First-principles data

c-BN, native nitrogen interstitial, charge +1, spin 1, about D2d symmetry, nucleus: B with 4 N at 1.55 to 1.56 Å, 6.04 Å from the atom with the most spin, mean of 8 alike by HSE06 (remark: in a test radical the isotropic part was over 25% off the all-electron value) => boron-11 hyperfine tensor eigenvalue closest to zero 0.73 MHz, boron-11 HFC principal value (second largest in magnitude) 0.87 MHz, ¹¹B principal hyperfine component A_zz (largest in magnitude) 1.02 MHz, part of the ¹¹B hyperfine constant a_iso due to core-electron spin polarization -0.02 MHz
4H-SiC, boron–nitrogen defect pair (B(C)–N(C)), 4H polytype, charge +1, spin 1/2, on the hexagonal site of C and the quasi-cubic site of C, about C1 symmetry, nucleus: B with 4 Si at 1.92 to 2.00 Å, part of the defect and with the most spin by HSE06 (remark: in a test radical the isotropic part was over 25% off the all-electron value) => boron-11 hyperfine tensor eigenvalue closest to zero -14.5 MHz, boron-11 HFC principal value (second largest in magnitude) -15.1 MHz, ¹¹B principal hyperfine component A_zz (largest in magnitude) 54.4 MHz, part of the ¹¹B hyperfine constant a_iso due to core-electron spin polarization -30.0 MHz
diamond cubic Si (No. 227), boron–iron defect pair (B(Si)–Fe(i)), charge 0, spin 3/2, about C3v symmetry, nucleus: B with 4 Si at 2.07 to 2.13 Å and 1 Fe at 2.26 Å, part of the defect, 2.26 Å from the atom with the most spin by HSE06 (remark: in a test radical the isotropic part was over 25% off the all-electron value) => boron-11 hyperfine tensor eigenvalue closest to zero -3.01 MHz, boron-11 HFC principal value (second largest in magnitude) -5.97 MHz, ¹¹B principal hyperfine component A_zz (largest in magnitude) -5.97 MHz, part of the ¹¹B hyperfine constant a_iso due to core-electron spin polarization -0.69 MHz
wurtzite GaN (No. 186), boron–boron defect pair (B(Ga)–B(Ga)), charge +1, spin 1/2, about C1 symmetry, nucleus: B with 4 N at 1.60 to 1.66 Å, part of the defect, 1.6 Å from the atom with the most spin by HSE06 (remark: in a test radical the isotropic part was over 25% off the all-electron value) => boron-11 hyperfine tensor eigenvalue closest to zero -17.2 MHz, boron-11 HFC principal value (second largest in magnitude) -25.0 MHz, ¹¹B principal hyperfine component A_zz (largest in magnitude) -26.1 MHz, part of the ¹¹B hyperfine constant a_iso due to core-electron spin polarization 2.19 MHz
alpha-quartz SiO2 (No. 154), aluminum–boron defect pair (Al(Si)–B(Si)), charge -1, spin 1/2, about C1 symmetry, nucleus: B with 4 O at 1.43 to 1.53 Å, part of the defect, 1.53 Å from the atom with the most spin by HSE06 (remark: HSE06, which gave the structure, may spread the hole too far; in a test radical the isotropic part was over 25% off the all-electron value) => boron-11 hyperfine tensor eigenvalue closest to zero -9.93 MHz, boron-11 HFC principal value (second largest in magnitude) -18.7 MHz, ¹¹B principal hyperfine component A_zz (largest in magnitude) -20.6 MHz, part of the ¹¹B hyperfine constant a_iso due to core-electron spin polarization 1.86 MHz